Relaxed structures from a DFT study of interstitial O near the interface of SiO2 on the polar faces of 4H-SiC (model 3)

They can include metastable forms and reference structures, such as a clean host or a free molecule. Learned potentials proposed many of the starting structures, and made any amorphous part.

A periodic cell (C91H8O63Si119), relaxed in r2SCAN:
281
Lattice="11.0972 0 0 -0.4268 11.089 0 -0.2774 0.1456 26.3739" pbc="T T T"
C 4.115 4.479 0.588
C 3.265 7.467 0.574
C 0.027 0.031 0.728
C 8.025 0.767 0.65
C 5.02 1.505 0.674
C 1.947 2.163 0.726
C 10.119 2.993 0.711
C 7.127 3.745 0.659
C 1.146 5.202 0.729
C 6.304 6.689 0.744
C 5.502 9.626 0.658
C 9.29 5.946 0.777
C 0.324 8.153 0.775
C 8.502 8.964 0.801
C 2.405 10.39 0.821
Si 3.704 2.731 1.206
Si 2.858 5.721 1.249
Si 9.763 1.243 1.256
Si 6.73 2.004 1.284
Si 0.717 3.478 1.316
Si 8.839 4.223 1.306
Si 5.841 4.961 1.289
Si 8.022 7.184 1.325
Si 5.005 7.922 1.283
Si 4.18 10.863 1.259
Si -0.113 6.436 1.353
Si 2.02 8.638 1.357
Si 10.22 9.426 1.389
Si 7.167 10.164 1.35
Si 1.613 0.523 1.597
C 3.706 2.734 3.134
C 9.72 1.255 3.183
C 6.72 1.992 3.171
C 0.737 3.478 3.211
C 8.844 4.215 3.201
C 5.849 4.954 3.183
C 2.877 5.71 3.164
C -0.106 6.439 3.237
C 8.008 7.196 3.212
C 5.003 7.92 3.181
C 2.031 8.643 3.245
C 7.16 10.139 3.222
C 4.159 10.863 3.175
C 10.167 9.403 3.268
C 1.6 0.519 3.387
Si 6.292 0.269 3.825
Si 8.429 2.487 3.819
Si 5.422 3.215 3.783
Si 2.449 3.979 3.808
Si 10.556 4.715 3.846
Si 7.569 5.457 3.822
Si 4.575 6.198 3.817
Si 6.717 8.411 3.832
Si 3.734 9.145 3.845
Si 3.33 1.019 3.857
Si 0.302 1.772 3.889
Si 1.601 6.922 3.859
Si 9.717 7.675 3.867
Si 0.759 9.862 3.928
Si 8.872 10.632 3.858
C 6.291 0.254 5.717
C 3.311 1.006 5.739
C 8.425 2.49 5.721
C 5.42 3.189 5.673
C 2.454 3.978 5.715
C 10.561 4.72 5.741
C 7.565 5.459 5.726
C 4.585 6.201 5.724
C 6.72 8.411 5.729
C 3.734 9.146 5.743
C 0.313 1.767 5.771
C 1.603 6.927 5.754
C 9.71 7.675 5.761
C 0.755 9.873 5.802
C 8.865 10.629 5.754
Si 6.714 1.972 6.325
Si 3.713 2.726 6.342
Si 8.852 4.225 6.345
Si 5.844 4.915 6.269
Si 1.597 0.525 6.391
Si 9.707 1.268 6.375
Si 0.748 3.496 6.373
Si 2.884 5.7 6.365
Si -0.105 6.445 6.383
Si 7.996 7.19 6.366
Si 5.022 7.927 6.37
Si 2.038 8.644 6.404
Si 10.141 9.397 6.402
Si 7.155 10.126 6.365
Si 4.158 10.869 6.364
C 5.746 4.562 8.086
C 6.722 1.895 8.204
C 3.646 2.666 8.217
C 8.845 4.239 8.226
C 4.135 10.893 8.247
C 1.58 0.518 8.286
C 9.714 1.271 8.252
C 0.748 3.503 8.264
C 2.897 5.705 8.255
C -0.104 6.461 8.277
C 8.051 7.254 8.255
C 5.012 8.019 8.26
C 2.043 8.648 8.297
C 10.167 9.422 8.294
C 7.169 10.117 8.26
Si 7.168 3.587 8.793
Si 4.051 4.342 8.846
Si 10.988 0.052 8.93
Si 8.019 0.74 8.861
Si 4.976 1.512 8.86
Si 1.992 2.234 8.911
Si 10.136 3.002 8.869
Si 1.177 5.234 8.908
Si 9.277 5.979 8.897
Si 3.335 7.428 8.935
Si 0.335 8.185 8.947
Si 8.495 8.948 8.931
Si 5.426 9.723 8.89
Si 2.445 10.386 8.915
O 5.925 5.597 9.026
Si 6.407 7.115 9.052
C 8.003 0.789 10.733
C 4.984 1.556 10.745
C 10.143 3.011 10.747
C 7.153 3.765 10.653
C 4.137 4.489 10.741
C -0.109 0.087 10.843
C 2.036 2.297 10.819
C 1.175 5.257 10.808
C 9.305 6.012 10.782
C 3.321 7.451 10.846
C 8.487 8.954 10.85
C 5.435 9.709 10.781
C 2.452 10.419 10.811
C 6.372 6.915 10.899
C 0.341 8.224 10.87
Si 5.883 5.076 11.197
Si 6.713 2.045 11.275
Si 8.864 4.264 11.297
Si 1.606 0.577 11.445
Si 9.665 1.313 11.429
Si 0.735 3.53 11.408
Si 7.159 10.17 11.402
Si 4.161 10.928 11.402
Si 3.756 2.801 11.46
Si 2.881 5.71 11.462
Si -0.086 6.493 11.47
Si 8.069 7.232 11.52
Si 5.015 8.005 11.469
Si 2.055 8.712 11.5
Si 10.167 9.469 11.531
C 6.709 2.024 13.084
C 8.897 4.281 13.119
C 5.859 5.031 13.057
C 1.606 0.617 13.328
C 0.704 3.543 13.289
C 5.012 7.933 13.325
C 7.138 10.139 13.275
C 4.183 10.917 13.287
C 9.608 1.328 13.357
C 3.787 2.813 13.438
C 2.87 5.699 13.426
C -0.058 6.511 13.393
C 8.053 7.153 13.431
C 2.078 8.751 13.437
C 10.16 9.492 13.496
Si 6.318 0.367 13.778
Si 0.236 1.822 13.846
Si 5.642 3.349 13.85
Si 3.359 1.062 13.924
Si 8.272 2.687 13.856
Si 10.504 4.782 13.881
Si 7.527 5.299 13.863
Si 4.64 6.164 13.854
Si 6.739 8.389 13.882
Si 2.386 3.943 14.036
Si 1.659 7.018 14.034
Si 3.84 9.203 14.004
Si 8.777 10.691 14.012
Si 9.741 7.716 14.062
Si 0.808 10.024 14.079
C 7.14 3.773 15.085
O 6.441 0.585 15.395
O 3.42 0.888 15.549
O 0.094 1.888 15.46
O 10.188 4.837 15.511
O 4.868 5.945 15.468
H 9.781 7.696 15.545
O 6.691 8.302 15.507
O 4.202 9.203 15.638
O 8.45 10.704 15.647
O 2.048 3.665 15.672
O 1.799 7.219 15.67
O 1.021 10.273 15.724
H 7.126 3.776 16.17
Si 1.016 2.674 16.524
Si 5.526 8.786 16.524
Si 7.099 11.131 16.463
Si 2.404 0.2 16.602
Si 10.502 4.902 17.094
Si 4.709 6.057 17.064
Si 1.87 6.765 17.222
O 1.707 1.477 17.349
O 6.281 9.992 17.307
O 7.903 1.236 17.464
O 0.005 3.457 17.514
O 0.573 5.906 17.474
O 3.174 5.864 17.479
O 5.185 7.551 17.512
O 5.518 4.88 17.799
O 2.729 10.554 17.815
O 9.314 5.504 18.022
O 1.841 7.855 18.418
Si 7.603 1.687 18.964
O 7.044 3.2 19.026
Si 5.725 4.117 19.206
Si 9.626 6.272 19.444
O 10.514 7.649 19.424
Si 2.588 10.537 19.426
O 4.469 3.179 19.619
O 6.531 0.696 19.689
Si 0.917 8.22 19.713
O 9.001 1.615 19.78
O 1.164 9.831 19.834
O 3.84 9.618 19.913
O 8.18 6.679 20.021
O 3.073 0.94 20.07
O 5.969 5.231 20.349
O 10.422 5.167 20.345
O 5.891 7.885 20.512
Si 3.854 2.187 20.757
Si 6.772 6.561 20.793
Si 4.782 8.941 21.04
O 1.364 7.619 21.162
Si 6.282 0.611 21.302
Si 9.06 1.686 21.387
O 5.036 1.562 21.675
O 2.921 3.051 21.746
O 9.428 3.18 21.836
Si 10.36 4.493 21.812
O 5.578 10.171 21.755
O 10.128 0.641 21.991
O 7.611 1.235 21.985
O 3.818 8.131 22.044
O 2.807 5.697 22.084
Si 2.474 7.272 22.289
O 0.698 4.15 22.439
O 7.102 6.39 22.374
Si 2.3 4.255 22.616
O 9.642 5.566 22.762
O 8.729 9.617 23.24
Si 8.255 5.988 23.424
Si 9.495 11.036 23.428
O 2.012 7.585 23.85
O -0.133 10.988 24.098
O 2.705 4.182 24.2
O 8.664 7.262 24.313
O 9.028 0.815 24.449
Si 8.051 8.724 24.409
O 7.775 4.888 24.479
O 6.444 8.598 24.507
O 5.28 4.125 24.591
O 5.957 11.085 24.648
O 7.135 2.411 24.65
O 4.079 6.397 24.746
O 3.952 9.101 24.675
Si 3.163 7.719 25.04
Si 3.917 4.814 25.095
Si 7.59 0.973 25.172
Si 6.757 3.861 25.18
Si 5.381 9.658 25.176
Si 0.812 0.368 25.545
O 1.348 1.944 25.681
O 8.532 9.427 25.776
O 1.736 10.525 25.77
H 4.75 1.63 25.948
H 9.874 3.163 25.987
H 0.816 5.344 26.003
H 6.045 6.832 26.022
H 9.049 6.106 26.062
H 0.045 8.309 26.051

A periodic cell (C91H8O63Si119, charge -1, net moment 1 μB), relaxed in r2SCAN:
281
Lattice="11.0972 0 0 -0.4268 11.089 0 -0.2774 0.1456 26.3739" pbc="T T T"
C 4.116 4.481 0.589
C 3.266 7.469 0.574
C 0.028 0.035 0.727
C 8.026 0.771 0.652
C 5.021 1.508 0.674
C 1.95 2.166 0.73
C 10.122 2.995 0.712
C 7.129 3.748 0.659
C 1.147 5.204 0.729
C 6.306 6.692 0.741
C 5.504 9.628 0.657
C 9.292 5.949 0.776
C 0.326 8.154 0.773
C 8.504 8.968 0.801
C 2.406 10.392 0.819
Si 3.706 2.733 1.215
Si 9.765 1.246 1.262
Si 6.73 2.008 1.291
Si 0.718 3.48 1.323
Si 8.842 4.225 1.31
Si 5.843 4.965 1.292
Si 2.858 5.723 1.255
Si 8.024 7.187 1.328
Si 5.008 7.925 1.288
Si 4.18 10.867 1.262
Si -0.111 6.439 1.357
Si 2.02 8.64 1.362
Si 10.223 9.428 1.392
Si 7.169 10.166 1.356
Si 1.616 0.525 1.602
C 3.709 2.737 3.138
C 9.723 1.257 3.183
C 6.721 1.997 3.174
C 0.739 3.48 3.213
C 8.847 4.217 3.2
C 5.85 4.957 3.178
C 2.878 5.712 3.163
C -0.104 6.441 3.236
C 8.011 7.199 3.21
C 5.004 7.923 3.179
C 2.031 8.645 3.244
C 7.16 10.143 3.222
C 4.16 10.866 3.17
C 10.171 9.406 3.263
C 1.602 0.521 3.389
Si 6.291 0.272 3.83
Si 8.431 2.489 3.826
Si 5.425 3.222 3.794
Si 2.451 3.981 3.816
Si 7.57 5.458 3.825
Si 4.578 6.2 3.821
Si 6.718 8.413 3.841
Si 3.735 9.15 3.85
Si 3.333 1.021 3.866
Si 0.304 1.774 3.896
Si 10.557 4.718 3.852
Si 1.603 6.925 3.866
Si 9.72 7.679 3.871
Si 0.759 9.864 3.937
Si 8.875 10.632 3.863
C 6.288 0.26 5.714
C 3.313 1.01 5.745
C 8.427 2.49 5.723
C 5.424 3.201 5.683
C 2.456 3.981 5.717
C 10.563 4.722 5.743
C 7.567 5.457 5.717
C 4.586 6.201 5.716
C 6.721 8.41 5.729
C 3.733 9.153 5.736
C 8.87 10.629 5.749
C 0.314 1.769 5.774
C 1.605 6.929 5.755
C 9.716 7.679 5.754
C 0.754 9.875 5.807
Si 6.715 1.975 6.333
Si 5.85 4.932 6.284
Si 1.6 0.525 6.399
Si 9.706 1.265 6.38
Si 3.718 2.731 6.351
Si 0.75 3.498 6.378
Si 8.852 4.229 6.351
Si 2.889 5.705 6.371
Si -0.106 6.449 6.39
Si 8.005 7.182 6.372
Si 5.014 7.926 6.377
Si 2.042 8.647 6.412
Si 10.137 9.395 6.416
Si 7.158 10.135 6.365
Si 4.162 10.868 6.377
C 5.761 4.611 8.108
C 6.719 1.913 8.21
C 3.656 2.674 8.224
C 8.852 4.229 8.23
C 8.072 7.222 8.229
C 4.982 8.008 8.238
C 7.172 10.141 8.235
C 1.582 0.518 8.291
C 9.72 1.27 8.255
C 0.752 3.503 8.267
C 2.898 5.701 8.258
C -0.094 6.459 8.281
C 2.034 8.651 8.301
C 10.145 9.415 8.305
C 4.148 10.884 8.258
Si 8.018 0.745 8.849
Si 7.168 3.606 8.799
Si 4.981 1.506 8.862
Si 1.998 2.235 8.911
Si 10.14 2.997 8.87
Si 4.066 4.357 8.852
Si 1.183 5.234 8.908
Si 9.281 5.976 8.882
Si 3.335 7.429 8.921
Si 0.326 8.189 8.947
Si 8.431 8.921 8.934
Si 5.463 9.68 8.895
Si 2.453 10.383 8.913
Si 10.557 11.129 8.93
O 5.931 5.644 9.059
Si 6.432 7.202 9.086
C 8.004 0.785 10.729
C 4.987 1.552 10.75
C 7.156 3.763 10.661
C 4.14 4.487 10.749
C -0.108 0.082 10.846
C 2.039 2.293 10.823
C 10.146 3.007 10.751
C 1.178 5.252 10.81
C 9.309 6.007 10.779
C 3.322 7.448 10.845
C 5.435 9.704 10.79
C 2.453 10.416 10.814
C 6.373 6.896 10.94
C 0.343 8.22 10.874
C 8.489 8.947 10.859
Si 5.887 5.08 11.198
Si 6.716 2.041 11.273
Si 8.867 4.263 11.296
Si 1.607 0.572 11.443
Si 9.665 1.307 11.423
Si 0.737 3.526 11.406
Si 7.16 10.159 11.397
Si 4.163 10.922 11.402
Si 3.76 2.798 11.459
Si 2.884 5.71 11.458
Si -0.086 6.49 11.464
Si 8.069 7.225 11.524
Si 5.021 7.997 11.473
Si 2.057 8.706 11.495
Si 10.166 9.462 11.529
C 6.711 2.018 13.086
C 8.899 4.276 13.122
C 5.857 5.018 13.07
C 1.608 0.611 13.331
C 0.706 3.538 13.292
C 5.01 7.928 13.336
C 7.14 10.135 13.279
C 4.181 10.912 13.294
C 9.61 1.322 13.357
C 3.788 2.807 13.443
C 2.871 5.695 13.43
C -0.057 6.506 13.394
C 8.058 7.145 13.445
C 2.079 8.746 13.442
C 10.163 9.487 13.505
Si 6.319 0.36 13.776
Si 0.237 1.816 13.843
Si 3.36 1.058 13.924
Si 8.275 2.68 13.855
Si 5.644 3.34 13.856
Si 10.507 4.779 13.877
Si 7.527 5.293 13.867
Si 4.642 6.157 13.855
Si 6.741 8.382 13.882
Si 2.388 3.939 14.034
Si 1.659 7.012 14.03
Si 3.84 9.198 14.006
Si 8.778 10.686 14.011
Si 9.745 7.711 14.066
Si 0.809 10.018 14.078
C 7.147 3.761 15.091
O 6.436 0.578 15.398
O 0.098 1.882 15.461
O 10.201 4.837 15.514
O 4.86 5.945 15.476
O 6.692 8.303 15.512
O 3.42 0.892 15.554
H 9.797 7.689 15.551
O 4.197 9.201 15.649
O 2.049 3.664 15.678
O 1.794 7.206 15.675
O 1.024 10.268 15.73
O 8.452 10.704 15.652
H 7.138 3.763 16.177
Si 1.018 2.67 16.521
Si 5.526 8.785 16.524
Si 7.097 11.126 16.459
Si 2.404 0.2 16.6
Si 10.509 4.898 17.093
Si 4.709 6.061 17.067
Si 1.869 6.762 17.224
O 6.282 9.99 17.313
O 1.706 1.474 17.354
O 7.897 1.233 17.467
O 0.007 3.451 17.518
O 0.578 5.898 17.498
O 3.176 5.869 17.498
O 5.189 7.552 17.52
O 5.517 4.881 17.805
O 2.73 10.557 17.818
O 9.318 5.499 18.024
O 1.837 7.859 18.417
Si 7.598 1.683 18.964
O 7.041 3.197 19.036
Si 5.723 4.118 19.209
Si 9.63 6.269 19.442
O 10.512 7.65 19.43
Si 2.587 10.537 19.426
O 4.467 3.181 19.626
O 6.526 0.695 19.693
Si 0.918 8.22 19.713
O 8.996 1.61 19.782
O 1.163 9.832 19.838
O 3.838 9.619 19.918
O 8.182 6.673 20.019
O 3.072 0.939 20.076
O 10.425 5.168 20.348
O 5.968 5.232 20.353
O 5.896 7.888 20.512
Si 3.852 2.187 20.761
Si 6.774 6.561 20.792
Si 4.782 8.94 21.04
O 1.366 7.622 21.163
Si 6.28 0.611 21.305
Si 9.057 1.686 21.389
O 5.033 1.563 21.681
O 2.917 3.05 21.749
O 9.425 3.181 21.833
Si 10.359 4.493 21.814
O 5.576 10.171 21.757
O 10.126 0.644 21.993
O 7.608 1.236 21.987
O 3.823 8.123 22.041
O 2.8 5.695 22.084
Si 2.474 7.272 22.293
O 0.695 4.147 22.444
O 7.103 6.392 22.373
Si 2.297 4.254 22.622
O 9.64 5.567 22.762
O 8.731 9.621 23.239
Si 8.253 5.99 23.427
Si 9.495 11.04 23.433
O 2.013 7.59 23.85
O -0.132 10.997 24.099
O 2.706 4.182 24.202
O 8.664 7.267 24.308
O 9.024 0.821 24.447
Si 8.05 8.729 24.41
O 7.773 4.888 24.476
O 6.444 8.602 24.5
O 7.132 2.413 24.648
O 5.28 4.129 24.59
O 5.958 11.087 24.647
O 4.074 6.397 24.742
O 3.955 9.101 24.671
Si 3.164 7.722 25.046
Si 3.918 4.815 25.102
Si 7.588 0.976 25.179
Si 6.756 3.862 25.185
Si 5.381 9.66 25.18
Si 0.814 0.372 25.55
O 1.353 1.947 25.681
O 8.53 9.432 25.773
O 1.737 10.526 25.767
H 4.751 1.638 25.949
H 9.878 3.164 25.987
H 0.817 5.344 26.004
H 6.047 6.834 26.02
H 0.048 8.309 26.049
H 9.054 6.106 26.062

A periodic cell (C91H8O63Si119, charge -1, net moment 1 μB), relaxed in r2SCAN:
281
Lattice="11.0972 0 0 -0.4268 11.089 0 -0.2774 0.1456 26.3739" pbc="T T T"
C 4.103 4.516 0.585
C 3.251 7.506 0.559
C 5.491 9.671 0.648
C 0.019 0.071 0.736
C 8.013 0.808 0.658
C 5.011 1.548 0.682
C 1.939 2.204 0.736
C 10.107 3.03 0.718
C 7.115 3.783 0.665
C 1.125 5.237 0.714
C 6.292 6.729 0.735
C 9.274 5.984 0.776
C 0.312 8.191 0.773
C 8.491 9.002 0.803
C 2.398 10.43 0.825
Si 3.696 2.773 1.219
Si 2.835 5.758 1.232
Si 9.753 1.282 1.268
Si 6.719 2.047 1.302
Si 0.705 3.516 1.323
Si 8.828 4.261 1.316
Si 5.829 5.003 1.291
Si 8.008 7.222 1.327
Si 4.993 7.967 1.269
Si 4.172 10.907 1.266
Si -0.128 6.473 1.351
Si 2.009 8.677 1.354
Si 10.209 9.463 1.395
Si 7.155 10.203 1.354
Si 1.608 0.564 1.607
C 3.703 2.782 3.144
C 2.848 5.75 3.134
C 9.712 1.293 3.191
C 6.709 2.041 3.19
C 0.728 3.516 3.215
C 8.833 4.253 3.209
C 5.832 5.005 3.176
C -0.123 6.475 3.232
C 7.995 7.233 3.209
C 4.988 7.975 3.154
C 2.019 8.684 3.238
C 7.147 10.18 3.225
C 4.152 10.912 3.179
C 10.158 9.441 3.269
C 1.598 0.561 3.395
Si 6.284 0.316 3.841
Si 8.422 2.525 3.838
Si 5.415 3.276 3.813
Si 2.441 4.022 3.811
Si 7.554 5.495 3.832
Si 4.539 6.256 3.775
Si 6.701 8.447 3.83
Si 3.722 9.194 3.84
Si 3.329 1.07 3.875
Si 0.296 1.81 3.899
Si 10.546 4.752 3.856
Si 1.583 6.963 3.852
Si 9.703 7.71 3.869
Si 0.75 9.903 3.932
Si 8.862 10.667 3.865
C 4.515 6.284 5.63
C 6.292 0.307 5.731
C 8.432 2.516 5.737
C 5.428 3.282 5.71
C 2.453 4.021 5.717
C 10.559 4.747 5.748
C 7.55 5.487 5.728
C 1.575 6.973 5.743
C 6.7 8.433 5.723
C 3.716 9.206 5.734
C 3.321 1.07 5.76
C 0.315 1.798 5.777
C 9.695 7.702 5.757
C 0.746 9.917 5.801
C 8.858 10.653 5.754
Si 5.78 5.065 6.279
Si 4.981 7.965 6.346
Si 1.609 0.565 6.399
Si 9.714 1.285 6.39
Si 6.726 2.03 6.369
Si 3.742 2.799 6.365
Si 0.758 3.523 6.383
Si 8.854 4.24 6.375
Si 2.856 5.752 6.353
Si -0.121 6.473 6.387
Si 7.983 7.198 6.364
Si 2.023 8.686 6.399
Si 10.134 9.418 6.404
Si 7.146 10.147 6.362
Si 4.162 10.917 6.378
O 6.528 4.295 7.961
C 5.54 5.295 8.118
C 3.783 2.793 8.25
C 8 7.154 8.248
C 4.963 8.002 8.241
C 7.175 10.071 8.243
C 1.627 0.554 8.289
C 9.758 1.244 8.264
C 6.81 1.857 8.256
C 0.829 3.497 8.271
C 9.028 4.17 8.261
C 2.806 5.769 8.251
C -0.119 6.471 8.276
C 2.02 8.689 8.287
C 10.151 9.401 8.288
C 4.165 10.917 8.257
Si 8.068 0.666 8.874
Si 5.048 1.539 8.887
Si 2.092 2.273 8.923
Si 10.258 2.953 8.9
Si 7.468 3.456 8.94
Si 4.041 4.541 8.9
Si 1.151 5.246 8.916
Si 9.296 5.933 8.906
Si 6.259 6.819 8.877
Si 3.282 7.462 8.921
Si 0.325 8.185 8.944
Si 8.458 8.871 8.913
Si 5.438 9.681 8.881
Si 2.468 10.405 8.915
Si -0.505 11.119 8.932
C 8.034 0.736 10.739
C 7.201 3.718 10.719
C 6.323 6.712 10.743
C 5.012 1.525 10.762
C 2.067 2.274 10.826
C 10.176 2.97 10.779
C 4.149 4.486 10.787
C 1.18 5.229 10.815
C 9.321 5.957 10.784
C 3.302 7.428 10.829
C 8.474 8.894 10.804
C 5.455 9.643 10.765
C 2.468 10.393 10.809
C -0.515 11.132 10.836
C 0.344 8.192 10.864
Si 6.743 1.981 11.307
Si 5.898 4.971 11.318
Si 1.623 0.545 11.445
Si 9.695 1.264 11.447
Si 0.763 3.5 11.431
Si 8.906 4.229 11.386
Si 8.035 7.16 11.441
Si 5.03 7.909 11.399
Si 7.176 10.113 11.391
Si 4.184 10.878 11.397
Si 3.776 2.77 11.482
Si 2.877 5.695 11.487
Si -0.085 6.462 11.477
Si 2.056 8.685 11.499
Si 10.159 9.42 11.516
C 6.734 1.965 13.096
C 5.887 4.957 13.144
C 8.917 4.232 13.203
C 1.623 0.572 13.327
C 0.733 3.503 13.306
C 8.048 7.141 13.301
C 5.04 7.868 13.267
C 7.155 10.098 13.257
C 4.2 10.863 13.276
C 9.637 1.273 13.354
C 3.803 2.763 13.442
C 2.874 5.666 13.438
C -0.055 6.473 13.39
C 2.091 8.704 13.438
C 10.173 9.446 13.48
Si 6.336 0.309 13.771
Si 0.253 1.779 13.848
Si 6.768 8.336 13.824
Si 3.376 1.011 13.914
Si 8.282 2.619 13.919
Si 5.675 3.263 13.925
Si 10.531 4.743 13.906
Si 4.655 6.115 13.855
Si 2.411 3.897 14.046
Si 7.552 5.265 14.043
Si 1.653 6.976 14.041
Si 9.703 7.668 13.998
Si 3.869 9.141 13.97
Si 8.795 10.644 13.995
Si 0.817 9.978 14.068
C 7.132 3.57 15.153
O 6.426 0.472 15.395
O 3.438 0.834 15.54
O 0.115 1.852 15.465
O 10.308 4.811 15.547
O 4.816 5.927 15.477
H 9.673 7.622 15.483
O 6.722 8.257 15.454
O 4.231 9.117 15.609
O 8.473 10.664 15.635
O 2.082 3.62 15.69
O 1.76 7.157 15.688
O 1.03 10.226 15.721
H 7.15 3.641 16.233
Si 7.117 11.07 16.448
Si 1.04 2.633 16.528
Si 5.573 8.726 16.487
Si 2.418 0.153 16.589
Si 10.556 4.86 17.131
Si 4.724 6.034 17.068
Si 1.878 6.741 17.243
O 1.726 1.426 17.347
O 6.325 9.917 17.299
O 7.902 1.174 17.464
O 0.04 3.403 17.546
O 3.198 5.878 17.532
O 5.247 7.51 17.506
O 0.621 5.848 17.583
O 5.522 4.841 17.792
O 2.752 10.522 17.811
O 9.346 5.466 18.036
O 1.837 7.872 18.406
Si 7.599 1.644 18.951
O 7.044 3.159 19.023
Si 5.736 4.091 19.199
Si 9.643 6.268 19.437
O 10.513 7.656 19.42
Si 2.593 10.53 19.418
O 4.475 3.17 19.636
O 6.526 0.664 19.693
Si 0.917 8.228 19.7
O 8.995 1.586 19.777
O 1.161 9.839 19.829
O 3.836 9.612 19.93
O 8.191 6.675 20.003
O 3.075 0.934 20.064
O 5.994 5.212 20.337
O 10.438 5.191 20.374
O 5.894 7.871 20.502
Si 3.855 2.175 20.762
Si 6.784 6.55 20.773
Si 4.787 8.925 21.039
O 1.367 7.632 21.153
Si 6.28 0.591 21.304
Si 9.047 1.694 21.379
O 5.03 1.536 21.682
O 2.925 3.041 21.757
O 9.393 3.199 21.812
Si 10.354 4.493 21.824
O 5.585 10.149 21.764
O 10.132 0.679 22.004
O 7.606 1.228 21.985
O 3.83 8.102 22.042
O 2.773 5.69 22.082
Si 2.467 7.272 22.282
O 0.686 4.112 22.448
O 7.118 6.39 22.356
Si 2.288 4.244 22.62
O 9.653 5.557 22.799
O 8.723 9.658 23.243
Si 8.258 6.009 23.426
Si 9.491 11.075 23.439
O 2.005 7.609 23.837
O -0.138 11.026 24.109
O 2.699 4.192 24.202
O 8.662 7.3 24.291
Si 8.044 8.759 24.407
O 9.023 0.853 24.46
O 7.758 4.934 24.495
O 6.438 8.635 24.502
O 5.271 4.151 24.593
O 5.954 11.124 24.642
O 7.135 2.452 24.651
O 4.064 6.421 24.736
O 3.949 9.13 24.66
Si 3.155 7.75 25.029
Si 3.907 4.839 25.096
Si 7.582 1.012 25.18
Si 6.747 3.896 25.19
Si 5.372 9.697 25.17
Si 0.805 0.409 25.556
O 1.341 1.985 25.688
O 8.524 9.457 25.776
O 1.732 10.569 25.772
H 4.747 1.678 25.957
H 9.861 3.199 25.994
H 0.779 5.37 25.989
H 6.039 6.867 26.014
H 0.03 8.348 26.049
H 9.031 6.136 26.062
